Formula & Space group & System & Theory & Magnetic moment per atom [μB per atom] \\
\hline
tetragonal Co$_{4}$MnAlGa$_{2}$ intermetallic & P4/mmm & - & HSEsol & 0.9 \\
tetragonal Ba$_{2}$CoCu$_{2}$O$_{2}$Se$_{2}$ & I4/mmm & - & HSE & 0.3 \\
Fe8InGaAl6 & Fmmm, No. 69 & - & GGA-PBEsol & 0.4 \\
W2Fe3P & P63/mmc & (10-10) surface, 8.2 Å film & GGA-PBEsol & 0.4 \\
Sc2IrCo & Fm-3m & (110) surface, 8.9 Å film & BEEF-vdW & 0.1 \\
orthorhombic Rh$_{21}$Ni$_{2}$Pt intermetallic & Immm & - & r²SCAN & 0.3 \\
Co2In3AgCu4 & Amm2 & - & r²SCAN & 0.4 \\
β-MnSe & - & - & HSE03 & 2.5 \\